First-principles data

crystal & symmetry & case & method & remark & result \\
\hline
W-site Zr in free-standing 2H-WTe₂ single layer & - & - & HSE06 & such values missed their lab check & (1+/0) CTL above the VBM -0.10 eV; donor ionization energy (1+/0) 1.63 eV; charge-state transition energy E(+1/0) on the absolute vacuum scale -5.10 eV; acceptor ionization energy (0/1−) 0.53 eV; (0/1−) CTL below the CBM 0.99 eV; charge-state transition energy E(0/-1) on the absolute vacuum scale -4.46 eV \\
rhombohedral LiNbO₃ & R3c & Mg dopant on a Li site (Mg_Li) & HSE06 & the host's gap is unsure; this method missed its lab check & (1+/0) CTL above the VBM 4.72 eV; donor ionization energy (1+/0) 0.51 eV \\
Si-substituted h-BN monolayer with an adjacent V_N, Si on the B sublattice, free-standing & - & - & dielectric-dependent range-separated hybrid r2SCAN & a charge is only barely stable; such values missed their lab check & (2+/1+) CTL above the VBM 0.05 eV; charge-state transition energy E(+2/+1) on the absolute vacuum scale -7.80 eV \\
one Se adatom on unsupported puckered single-layer GeSe & - & - & HSE06 & an unsure charge correction; such values missed their lab check & (0/2−) CTL above the VBM 1.61 eV; (0/2−) CTL below the CBM 0.30 eV; charge-state transition energy E(0/-2) on the absolute vacuum scale -3.51 eV \\
Cl at the S site of a free-standing 2H-phase Janus WSSe monolayer & - & - & dielectric-dependent range-separated hybrid r2SCAN & such values missed their lab check & (1+/0) CTL above the VBM 1.78 eV; donor ionization energy (1+/0) 0.98 eV; charge-state transition energy E(+1/0) on the absolute vacuum scale -4.33 eV; acceptor ionization energy (0/1−) 2.61 eV; (0/1−) CTL below the CBM 0.15 eV; charge-state transition energy E(0/-1) on the absolute vacuum scale -3.51 eV \\
a vacancy of As beside a vacancy of As in free-standing monolayer arsenene (buckled honeycomb) & - & - & r2SCAN+rVV10 & such values missed their lab check & (1−/2−) CTL above the VBM 2.66 eV; (1−/2−) CTL below the CBM -0.74 eV; charge-state transition energy E(-1/-2) on the absolute vacuum scale -3.01 eV \\
Bi on Cl's site in free-standing monolayer BiOCl & - & - & r2SCAN+rVV10 + SOC & such values missed their lab check & acceptor ionization energy (0/1−) 1.95 eV; (0/1−) CTL below the CBM 0.90 eV; charge-state transition energy E(0/-1) on the absolute vacuum scale -5.79 eV; (1−/2−) CTL above the VBM 2.32 eV; (1−/2−) CTL below the CBM 0.53 eV; charge-state transition energy E(-1/-2) on the absolute vacuum scale -5.42 eV \\
N on O's site in amorphous In-Ga-Zn oxide (In:Ga:Zn = 3:2:1) & - & at an O site originally bonded to Ga at 1.89 Å, Zn at 1.94 Å, In at 2.18 Å, In at 2.49 Å & r2SCAN & a learned potential made the glass; not checked against measurements, and a related check on crystals missed; one site in one model & (1+/1−) CTL above the VBM 0.68 eV \\
3C-CSi & - & Cu dopant on a C site (Cu_C) & HSE06 & less sure for a partly filled d or f shell; a lower state may be missing; this method missed its lab check & (1+/0) CTL above the VBM 1.78 eV; donor ionization energy (1+/0) 0.45 eV \\
zinc-blende InAs & F-43m & Ru on In's site & DD-RSH-CAM & spin-orbit coupling matters here, and is left out; less sure for a partly filled d or f shell; a lower state may be missing; this method missed its lab check & (1+/0) CTL above the VBM 0.50 eV; donor ionization energy (1+/0) 0.03 eV \\
hexagonal La2O3 & P-3m1 & Mo on La's site & r2SCAN with HSE06 band edges & less sure for a partly filled d or f shell; r2SCAN misplaces the host's 4f levels; the host's gap may be too narrow & (1−/2−) CTL above the VBM 4.19 eV; (1−/2−) CTL below the CBM 1.09 eV \\
InGaZnO4 & P2/m & Re on Ga's site, with its cations ordered, in its lowest form at each charge & r2SCAN & one charge would lose its carrier to a band; not checked against measurements & (4+/3+) CTL above the VBM -0.19 eV; pressure derivative of the (+4/+3) level position above the valence-band maximum -43 meV/GPa; pressure dependence of the (+4/+3) level depth below E_C, d(E_C − E_T)/dP 63 meV/GPa \\